DFT results

Compound & Case & Theory & Remark & Si 2p chemical shift relative to the same atom in the absence of the defect [eV] & Initial-state contribution to the Si 2p core-level shift relative to the same atom without the defect [eV] & Final-state contribution to the Si 2p core-level shift relative to the same atom without the defect [eV] \\
\hline
nitrogen-containing SiO$_{2}$ on the ±(0001) surfaces of 4H-SiC & Si atom (bonded to 3 O at 1.61 to 1.66 Å and 1 Si at 2.48 Å; 1.3 Å from the defect's centre; 4.0 Å into the amorphous SiO2 from the interface at the C face (000-1) of 4H-SiC) at an O vacancy (charge 0; 4.3 Å into the amorphous SiO2 from the interface at the C face (000-1) of 4H-SiC) in a stack & PBEsol ΔSCF on HSE06 geometries & atoms' shifts narrowly missed their lab check; one small model of the interface; the frozen core made Si's shifts 12% too large in test molecules & -0.54 & -0.07 & -0.47 \\